Calculations on a Zn atom (bonded to 4 O at 1.90 to 2.11 Å) (the lower in coupling of 2 such) in amorphous InGaZnO4 (cooled at 270 K/ps) (defect-free, quenched sample 2) with HSE06 on r²SCAN geometries (remark: such values missed their lab check; a learned potential made the glass) yield a quadrupole coupling C_Q of ⁶⁷Zn of -26.3 MHz.

With DFT-r2SCAN, we obtain for Si impurity at the hcp Ru (101̄1)[12̄10] symmetric tilt GB (substituting for Ru, 1.52 solute atoms per nm²) a shortest Si-Ru distance of 2.50 Å, a Bader charge of the Si solute of 0.40 e and an expansion normal to the boundary, relative to the clean one of -0.03 Å.

Calculations on the reaction [C4H10O3P]* + Ru(chd)(CO)3 → [C4H10O3P]Ru(chd)(CO)2* + CO (Ru(chd)(CO)3 = tricarbonyl(1,3-cyclohexadiene)ruthenium) at a full inhibitor layer of butylphosphonic acid (bound by BuPO3H2 + OH* → PC4H10O3* + H2O; 3.4 per nm²), less one molecule per cell, on a-SiO₂ with a surface OH coverage of 4.1 per nm² (1.45 nm² cell, gas at 10 Pa) with transition-state theory on HSE06-D3(BJ)//r²SCAN+rVV10 (remark: not checked against measurements; no saddle was found; one patch of a glass that a learned potential made; the products lie above the transition state; the slab has a lower form; with estimated vibrations) yield a log10 of the net rate per site in s⁻¹, ignoring competing reactions (150 °C) of -8.2, a log10 of the net rate per site in s⁻¹, ignoring competing reactions (250 °C) of -6.6 and a log10 of the net rate per site in s⁻¹, ignoring competing reactions (350 °C) of -5.5.

With HSE06 on r²SCAN geometries, we obtain for an O atom (bonded to 2 In and 2 Ga at 1.98 to 2.10 Å) in amorphous In-Ga-O with In:Ga = 1:1 (defect-free, quenched sample 2) (remark: such values missed their lab check; a learned potential made the glass) a quadrupole coupling C_Q of ¹⁷O of -1.80 MHz.

With RPBE, we obtain for substitutional S on the Al sublattice at the L12 Al₃Sc Σ11[11̄0](113) STGB (one solute atom per 1.11 nm²) (remark: not checked against measurements) a Rice-Wang change in the work of separation per solute atom (negative if embrittling) (solute left where the cleavage finds it) of -1.13 eV.

Calculations on interstitial H near the pseudomorphic Al₀.₂₅Ga₀.₇₅N/GaN(0001) interface (0.1 Å into the Al0.25Ga0.75N from interface 2, the N face, (000-1), of GaN against Al0.25Ga0.75N, bonded to 1 Ga + 1 N at charge +1, bonded to 1 Al + 2 Ga at charge -1) with DFT-HSE06 (remark: one site in one model; its depth differs with its charge; this method missed its lab check) yield an effective correlation energy U (charge 0) of -1.71 eV.

With r²SCAN+rVV10, we obtain for InMe3 adsorbed on Si(100)-(2×1), with one NH2 and one H on each dimer, and every NH2 on the same side of the row (coverage 0.85 per nm², intact) a shortest bond from adsorbate In to surface N of 2.39 Å and a largest change in In-C bond length on adsorption of 0.027 Å.

With PBEsol on HSE06 geometries, we obtain for a Fe_{Al} center in α-Al₂O₃ (No. 167) (charge 0, spin 5/2, about C3 symmetry, nucleus: Al with 6 O at 1.85 to 1.98 Å, 3.47 Å from the atom with the most spin, mean of 3 alike) (remark: the isotropic part lacks core polarization) an isotropic ²⁷Al hyperfine coupling a of 1.69 MHz and an axial ²⁷Al hyperfine coupling b (A∥ = a + 2b) of 0.63 MHz.

Calculations on an O atom (bonded to 2 In and 2 Zn; 2.44 Å from the defect) at an O vacancy (charge +2; the missing O was bonded to 2 In, 1 Ga and 1 Zn; nearest metals Zn at 2.2 Å, Ga at 2.4 Å, In at 2.4 Å, In at 2.6 Å and Zn at 3.5 Å) in amorphous oxide with a metal composition of In:Ga:Zn = 2:1:1 with DFT-r2SCAN (remark: such values missed their lab check; a learned potential made the glass) yield a quadrupole coupling C_Q of ¹⁷O of 2.26 MHz and a field-gradient asymmetry η of 0.73.

With DFT-PBEsol, we obtain for a Mo_{Si} center in 4H-SiC (No. 186) (4H polytype, quasi-cubic (k) Si site, neutral, 2 unpaired electrons) (remark: from a small supercell, whose images affect the defect strongly) an on-site force constant of Mo (softest direction) of 15.6 eV/Å², an on-site force constant of Mo (intermediate direction) of 23.8 eV/Å² and an on-site force constant of Mo (stiffest direction) of 23.8 eV/Å².

Calculations on a near-interface Si dangling bond with one O and two Si back-bonds at SiO₂-covered Si₀.₇₅Ge₀.₂₅(001) strained to Si (0.8 Å into the Si0.75Ge0.25 from interface 2) with HISS (remark: one site in one model; one charge is only metastable; the same calculation in HSE06 failed its lab check on Si and SiC) yield a transition level above valence band of Si0.75Ge0.25 (0/-1) of 1.46 eV.

With r²SCAN + T-matrix and Boltzmann transport, we obtain for a Na_{Si} center in beta-Si₃N₄ (charge -3, no free-carrier scattering, 1e20 defects/cm³, averaged over directions) (remark: this method missed its lab check on dopants that give free carriers; the defect's scattering is probably a little low; this method makes the pure crystal's conductivity far too high) a lattice thermal conductivity at 300 K (free paths limited by boundaries to 20 nm) of 15.1 W/(m K), a lattice thermal conductivity at 300 K (free paths limited by boundaries to 100 nm) of 25.2 W/(m K) and a lattice thermal conductivity at 300 K (free paths limited by boundaries to 1000 nm) of 39.5 W/(m K).

Calculations on gaseous PtF⁺ (triplet, cation of: platinum monofluoride) with ωB97M-V//ωB97X-D3(BJ) (remark: the singlet is spin-contaminated, so the true gap may differ much; a ground state's spin is unsure) yield an electronic energy of the singlet relative to the triplet of 0.10 eV.

Calculations on a Ti vacancy in a stack of orthorhombic Hf0.5Zr0.5O2 between TiN(111) electrodes (in the electrode's outer plane at interface 1, at a site bonded to 3 N + 1 O + 1 Zr, 6.3×10¹³ per cm²) with DFT-r2SCAN (remark: one site in one model; the defect moves or rebonds away from this site; includes another atom's leaving its site; includes a wider rearrangement of the stack; another form of the defect shifts it differently; the oxide holds a little charge at the Fermi level; only its sign was checked against measurements) yield a shift of the electron barrier (positive if the effective work function rises) of 0.26 eV.

Calculations on an intermediate of the gas-phase ligand exchange TaBr5 + AlH(CH3)2 → TaHBr4 + Al(CH3)2Br (singlet, with both the old and the new bonds) with ωB97X-D3(BJ) yield a Al-Br distance (bond that the reaction forms) of 2.43 Å and a Al-Br Mayer bond order (bond that the reaction forms) of 0.60.

With RPBE on r²SCAN geometries, we obtain for Co diffusion via vacancies in TiSi₂ (No. 70) (on Ti's site, paired with a vacancy of Ti, axes a < b < c) (remark: not checked against measurements; a structure wasn't relaxed in its final electronic state) a solute-vacancy binding energy (positive if they attract) of 0.42 eV.

Calculations on an O atom (bonded to 1 In, 1 Ga and 1 Zn; 2.75 Å from the defect) at an O vacancy (charge 0; the missing O was bonded to 2 Ga and 1 Zn; nearest metals Ga at 1.4 Å, Ga at 1.6 Å, Zn at 1.7 Å, Ga at 3.1 Å and Ga at 3.5 Å) in amorphous oxide with a metal composition of In:Ga:Zn = 1:1:4 with HSE06 on r²SCAN geometries (remark: such values missed their lab check; a learned potential made the glass) yield a quadrupole coupling C_Q of ¹⁷O of 5.07 MHz.

With RPBE//rev-vdW-DF2, we obtain for the CCHCHCO/Rh(111) adsorption system (remark: the same calculation in rev-vdW-DF2 missed its lab check) a formation energy (against CH4(g), H2O(g) and H2(g)) of 5.92 eV.

With a mean-field microkinetic model on r²SCAN+rVV10//rev-vdW-DF2 (worse than guessing on published processes), we obtain for thermal ALD of IrAl on Al/Ir-terminated IrAl(110) from IrCp(CO)2, then Al(CH3)2Cl, then H2 (doses: 10 Pa for 2 s then 100 Pa for 10 s then 100 Pa for 10 s, with 5 s purges) (remark: this model missed its lab check; the model has no sink for the precursor's carbon, so any that stays limits growth; saturation is unsure, as dense layers rebuild the surface) a lowest temperature of the ALD window (scanned from 50 to 400 °C) of 225 °C.

Calculations on a N_{As} center in cubic BAs (No. 216) (charge -1, 1 unpaired electron, N relaxed off the site, no free-carrier scattering, 1e20 defects/cm³) with PBEsol (partly with r²SCAN force constants) + T-matrix and Boltzmann transport (remark: the same calculation in r2SCAN missed its lab check on dopants that give free carriers; leaves out scattering by the defect's spin or reorientation; from a small supercell, whose images affect the defect strongly) yield a lattice thermal conductivity at 300 K (free paths limited by boundaries to 20 nm) of 17.4 W/(m K), a lattice thermal conductivity at 300 K (free paths limited by boundaries to 100 nm) of 42.7 W/(m K) and a lattice thermal conductivity at 300 K (free paths limited by boundaries to 1000 nm) of 78.7 W/(m K).

With r²SCAN+rVV10, we obtain for a short-circuited metal-insulator-metal stack (metal: Ir(111), insulator: wurtzite AlN(0001)) (8 cation planes thick, fcc Ir strained to fit the film, abrupt single-domain model, at the interface that the polarization points away from) (remark: not checked against measurements) an areal density of contacts from the film's N to the electrode's Ir of 12.0 per nm², a shortest length of contacts from the film's N to the electrode's Ir of 2.20 Å, a mean length of contacts from the film's N to the electrode's Ir of 2.20 Å, an areal density of contacts from the film's Al to the electrode's Ir of 12.0 per nm², a shortest length of contacts from the film's Al to the electrode's Ir of 2.80 Å and a mean length of contacts from the film's Al to the electrode's Ir of 2.80 Å.

Calculations on an O atom (neighbours In at 2.12 Å (which has 5 O), In at 2.16 Å (5 O), In at 2.27 Å (5 O), In at 2.34 Å (4 O); 3.14 Å from the defect) at an O vacancy holding one H (charge -1; as H on metal; the missing O was bonded to 4 In; nearest metals Ga at 1.6 Å, In at 2.2 Å, In at 2.3 Å, In at 2.6 Å and In at 3.7 Å) in amorphous In-Ga-O with In:Ga = 3:1 with DFT-r2SCAN (remark: not checked against measurements; a learned potential made the glass; it may ionize in a larger cell; metals trap two of the electrons, and in HSE06 such forms are almost never as stable as charge +1; without the cell's charged background, about 0.2 eV higher per unit of positive charge; with the core hole its sign may differ) yield an initial-state O 1s binding-energy shift (relative to its element's mean in the defect-free film) of 0.30 eV and an initial-state O 1s binding-energy shift (relative to the same atom without the defect) of 0.45 eV.

With CCSD(T)//ωB97X-D3(BJ), we obtain for the gas-phase DI channel e⁻ + GeOI → 2e⁻ + GeI⁺ + O (remark: not checked against measurements) a thermochemical threshold energy at 0 K of 11.39 eV.

With r²SCAN+rVV10 on rev-vdW-DF2 geometries, we obtain for an ordered monolayer of the phosphonic acid C11H25O4P (R-PO(OH)2 → RPO3H* + H*, R = 11-hydroxyundecyl, H* on a surface anion) on bare monoclinic WO3(001) (1.84 molecules per nm², 1 per cell) (remark: this kind of calculation missed its lab check; such changes were mostly too negative; protons moved, so the layer isn't quite the equation's product) a change in work function on coating (the step in the vacuum level, with no band bending) of -0.71 eV.

With DFT-r2SCAN, we obtain for C15b AuBe₅ (r2SCAN structure) a product ρλ of resistivity and mean free path (constant mean free path) of 13.3 ×10⁻¹⁶ Ω m².

With r²SCAN+rVV10, we obtain for the reaction HfCp2Me2 → Hf(C5H5)2Me* + Me* (HfCp2Me2 = bis(cyclopentadienyl)dimethylhafnium) at a full inhibitor layer of aniline (bound by aniline → C6H6N* + ½ H2; 2.0 per nm²) on clean (110) surface of tungsten (1.48 nm² cell) (remark: not checked against measurements; from a constrained structure, not a true saddle) a transition-state energy (relative to the separated reactants) of 0.61 eV, an activation barrier (from the adsorbed state) of 1.61 eV and a shift of the transition-state energy by the inhibitor (inhibited less uninhibited surface, each at its best site) of 3.01 eV.

With r²SCAN+rVV10, we obtain for a free-standing (101) slab of polar orthorhombic (Pca21) Hf₀.₅Zr₀.₅O₂ with 8 cation layers (polar axis c, Hf and Zr in alternate planes, with 3 × (O replaced by NH) on each face per 37 Å² cell) (remark: not checked against measurements) an energy of the crystal that it was cut from relative to the bulk monoclinic (P21/c) phase of 38.7 meV per cation.

With DFT-r2SCAN, we obtain for one H substituting for O in amorphous In-Ga-Zn oxide (In:Ga:Zn = 1:4:1) (charge -1, with H bonded to Ga at 1.53 Å, and 2.55 Å from the nearest O) (remark: a learned potential made the glass; this method's wavenumbers just missed their lab check) a highest harmonic wavenumber of H of 2038 cm-1 and a Bader charge of H of -0.41 e.

With ωB97M-V//r²SCAN+rVV10, we obtain for the reaction Ru(dmbd)(CO)2* + H2 → RuH(CO)2(dmbd·H)* (and then RuC8H12O2 leaves to the gas) on amorphous HfO2 with 6.7 OH per nm², carrying the product of Ru(dmbd)(CO)3 → Ru(dmbd)(CO)2* + CO (1.19 nm² cell) (remark: not checked against measurements; one patch of a glass that a learned potential made; the precursor's own reaction is doubtful; the saddle may be that of another motion) an activation barrier (from the adsorbed state) of 1.06 eV and a transition-state energy (relative to the separated reactants) of 0.96 eV.

With a mean-field microkinetic model on rev-vdW-DF2 (worse than guessing on published processes), we obtain for thermal ALD of Cu on Cu(111) from Cu(dmap)2, then Zn(C2H5)2 (doses: 10 Pa for 2 s then 100 Pa for 10 s, with 5 s purges, dmap: 1-dimethylamino-2-propoxide) (remark: this model missed its lab check; the precursor already loosens a ligand as it lands; the model has no sink for the precursor's carbon, so any that stays limits growth; unlimited, CVD-like growth from an endless supply of gas) a net Cu growth per cycle (200 °C) of 14000 atoms/nm², a net Cu growth per cycle (300 °C) of 130000 atoms/nm² and a net Cu growth per cycle (400 °C) of 120000 atoms/nm².

With PBE0-D3(BJ)/SMD//B3LYP-D4 with 12 explicit outer waters, we obtain for the loss of H⁺ and H₂O from [In(C₃H₃O₄)(H₂O)₅]²⁺ to give [In(C₃H₂O₄)(H₂O)₄]⁺ in aqueous solution (ligand, in any protonation state: malonate) (remark: the same calculation in ωB97M-V/SMD missed its lab check; the method's mean absolute error on like measurements is 2.2 log units) a pKa at 25 °C of -0.8.

With r²SCAN+rVV10, we obtain for the etch step (*NH)(*O)SiF2 + HF(g) → (*O)SiF3···*NH2 (HF adding across the Si-N back bond; once the site has reacted with 1 HF) on amorphous Si₂N₂O surface with 1.7 NH₂/nm², 3.4 OH/nm² and 3.4 NH/nm² (at the Si that starts bonded to F at 1.58, F at 1.60, O at 1.62 and N at 1.68 Å, 1.18 nm² cell) (remark: one patch of a glass that a learned potential made; one site of one small amorphous model; the surface is metastable, as it has a lower form) a highest occupied level of the slab (before the step, relative to vacuum) of -5.50 eV, a lowest unoccupied level of the slab (before the step, relative to vacuum) of -1.10 eV, a change in the cell's outward dipole (at the transition state, from the surface before the step) of -0.52 e Å and a Hirshfeld charge of the reacting Si atom (at the transition state) of 0.50 e.